DFT results

amorphous InGaZnO₄ generated with a cooling rate of 3 K/ps, O atom (bonded to 1 In, 2 Ga and 1 Zn; 3.80 Å from the defect) at an O vacancy (charge 0; the missing O was bonded to 3 In; nearest metals In at 1.7 Å, In at 2.1 Å, In at 2.4 Å, Ga at 2.9 Å and Ga at 3.5 Å) by HSE06 on r²SCAN geometries (remark: such values missed their lab check; a learned potential made the glass) -> quadrupole coupling C_Q of ¹⁷O -2.43 MHz